Task: estimate the r2SCAN+SOC result for a (001)-oriented surface of orthorhombic Ti3Rh (#63) (4.4 Å film).
Answer: density of states within about 0.2 eV of the Fermi energy 1.406 states/eV per atom

Task: estimate the DFT-LDA result for a (110)-oriented surface of monoclinic TiV5 (#12) (14.5 Å film).
Answer: density of states within about 0.2 eV of the Fermi energy 1.491 states/eV per atom

Task: estimate the HSE06 hybrid DFT result for the (110) surface of Ti3CuZn2 (P4/mmm) (7.8 Å film).
Answer: density of states within about 0.2 eV of the Fermi energy 0.872 states/eV per atom

Task: estimate the DFT (PBEsol) result for a (001)-oriented surface of orthorhombic CrNiP (#62) (10.0 Å film) (remark: not the ground state; doubtful).
Answer: density of states within about 0.2 eV of the Fermi energy 0.838 states/eV per atom, DOS spin polarization near EF 15.02 % and maximum local spin moment 2.669 μ_B

Q: What does r2SCAN meta-GGA give for the (110) surface of ScSbSe (P4/nmm) (10.7 Å film)?
A: The density of states within about 0.2 eV of the Fermi energy is 0.441 states/eV per atom.

Task: estimate the DFT (PBEsol) result for a (110)-oriented surface of cubic Co2GaGe (#225) (8.1 Å film).
Answer: density of states within about 0.2 eV of the Fermi energy 0.614 states/eV per atom and maximum local spin moment 0.000 μ_B

Task: estimate the r2SCAN meta-GGA result for a (010)-oriented surface of orthorhombic Cu6Zn5Al (#65) (18.9 Å film).
Answer: density of states within about 0.2 eV of the Fermi energy 0.258 states/eV per atom

Q: What does r2SCAN meta-GGA give for a (11-20)-oriented surface of hexagonal ZrAuCu (#187) (6.7 Å film)?
A: The density of states within about 0.2 eV of the Fermi energy is 1.006 states/eV per atom.

Q: What does DFT (PBEsol) give for a (001)-oriented surface of tetragonal NbSn2 (#139) (9.3 Å film)?
A: The density of states within about 0.2 eV of the Fermi energy is 0.615 states/eV per atom.

Task: estimate the r2SCAN meta-GGA result for the (010) surface of TiCoAl4 (Amm2) (7.8 Å film).
Answer: density of states within about 0.2 eV of the Fermi energy 0.599 states/eV per atom

Q: What does v2-sregTM give for a (11-20) film of InGaTe (about 8 Å thick)?
A: The density of states within about 0.2 eV of the Fermi energy is 0.296 states/eV per atom.

Task: estimate the DFT (PBEsol) result for a (110) film of HfTi2Se (about 10 Å thick (on the ordered crystal's own axes), with Mn for the outermost Ti).
Answer: density of states within about 0.2 eV of the Fermi energy 0.912 states/eV per atom, DOS spin polarization near EF -3.60 % and maximum local spin moment 3.121 μ_B